Simulation summary

According to HSE06, As3Ga2In2Sb (space group #99) has a ΔEf of 0.0 eV atom⁻¹.